Task: estimate the GFN1-xTB (tight binding) result for Si-site P (site 2 of 4) in CSi7 (P-4m2, #115) (1 in 28).
Answer: N(E) within ~0.4 eV of EF 0.126 states/eV per atom

Task: estimate the HISS result for a (110) slab of MnCs2Br6 (Fm-3m, #225) (11.2 Å film).
Answer: electron affinity 6.04 eV

Task: estimate the MS-PBEl result for Zn6Ag2Mg (C2/m, #12).
Answer: calculated band gap 0.00 eV

Task: estimate the AM05 result for PtTa3 (Pm-3n, #223).
Answer: N(E) within ~0.4 eV of EF 0.980 states/eV per atom

Q: What does N12 give for vanadium-site W in VK3O8 (I-42m, #121) (1 in 4)?
A: The calculated width of the largest electronic gap close to EF is 1.014 eV and the calculated HOMO-LUMO energy gap ΔEHL is 0.000 eV.

Q: What does DFT-HSE06 give for a (110) slab of Ni2Pd3Fe3Mn2 (P4mm, #99) (3.8 Å film) (remark: not the ground state; doubtful: it includes the strain energy of another functional's geometry)?
A: The surface formation energy is 1.54 J m-2.

Task: estimate the mTASK result for a (111) slab of fluorite-type UN2 (15.1 Å film).
Answer: ionization potential 5.06 eV

Task: estimate the DFT-r2SCAN result for AcSrO2I (I4mm, #107).
Answer: calculated band gap 3.68 eV

Task: estimate the DFT-r2SCAN result for Ga-site Si (site 1 of 2) in Ga2MnS2Se2 (C2, #5) (1 in 10).
Answer: a-axis lattice constant 7.805 Å, length of lattice vector b 10.50 Å, c-axis length 5.512 Å, mean dopant-site bond length (CN = 4) 2.283 Å and relative change in volume per atom -0.628 %

Task: estimate the MS0 result for Al5Ga (P-6m2, #187) (remark: doubtful: it includes the strain energy of another functional's geometry).
Answer: enthalpy of formation 0.02 eV per atom

Q: What does vdW-DF2 give for Sr-site Hf (11-fold site) in Bi2PtSr6 (P-62m, #189) (1 in 18) (remark: doubtful: it includes the strain energy of another functional's geometry)?
A: The ΔE_sub is 2.80 eV.

Q: What does SevenNet-l3i5 (machine-learned potential) give for a (010) slab of In2ScYN4 (P21/m, #11) (8.3 Å film)?
A: The surface formation energy is 1.64 J m-2.

Task: estimate the DFT-HSE06 result for a (100) slab of Al3In2P2As3 (C2, #5) (9.1 Å film).
Answer: electron affinity 3.28 eV

Q: What does HSE06+D3(BJ) give for a neutral vacant Pt site (next to 5 S and 1 Se) in Pt2S3Se (Pm, #6) (24-atom cell) (remark: doubtful: the cell, or its vacuum, may be too small for this result)?
A: The calculated width of the largest electronic gap close to EF is 0.412 eV and the calculated HOMO-LUMO energy gap ΔEHL is 0.000 eV.

Task: estimate the HISS result for RhCr (P4/mmm, #123).
Answer: N(E) within ~0.2 eV of EF 0.467 states/eV per atom and mean Fermi velocity ⟨vF⟩ 7.314 10⁵ m/s

Task: estimate the DFT-r2SCAN result for S-site Te (site 2 of 3) in a sheet of Pt2HfS3Se3 (1 in 9).
Answer: a-axis lattice constant 3.674 Å, length of lattice vector b 18.41 Å, thickness d from the bottommost to the topmost atom 3.295 Å, mean dopant-site bond length (CN = 3) 2.628 Å and per-atom area change ΔA/A0 1.139 %